(2×2)-O/Ru(0001) (0.25 ML, hcp hollow), surface Ru atom (bonded to 9 Ru, and to 2 C of the adsorbate; 1.1 Å below the adsorbate-free surface's top heavy atom; one of 2 alike) beside reacted PhSH (split into C6H5S (on O and Ru) and H (on Ru)), θ = 0.99 nm⁻² by r2SCAN on r2SCAN+rVV10 geometries (remark: other products may be lower) => Bader charge of Ru (ground state) 0.09 e, Bader charge of Ru (with the core hole, counting its charge) -0.21 e, range of the initial-state Ru 3d5/2 shifts over the like atoms (highest less lowest) 0.19 eV